Computed values

crystal & system & method & remark & initial-state As 3d binding-energy shift caused by the defect (one atom 3.8 Å from the defect's centre) [eV] & initial-state As 3d binding-energy shift caused by the defect (one atom 3.9 Å from the defect's centre) [eV] & initial-state As 3d binding-energy shift caused by the defect (one atom 4.1 Å from the defect's centre) [eV] & initial-state As 3d binding-energy shift caused by the defect (one atom 4.2 Å from the defect's centre) [eV] & initial-state As 3d binding-energy shift caused by the defect (one atom 4.3 Å from the defect's centre, the lower in value of 2 sorts there) [eV] & initial-state As 3d binding-energy shift caused by the defect (one atom 4.3 Å from the defect's centre, the higher in value of 2 sorts there) [eV] \\
\hline
Al2O3 on As-terminated In0.5Ga0.5As(001) & O on As's site with added H (charge 0; 4.4 Å into the In0.5Ga0.5As from the interface; nearest its centre are H at 0.5 Å, O at 0.5 Å and Ga at 2.1 Å) in a stack & PBEsol on HSE06 geometries & atoms' shifts narrowly missed their lab check; one small model of the interface; the alloy is an ordered stand-in & -0.05 & 0.02 & -0.01 & -0.30 & 0.06 & 0.14 \\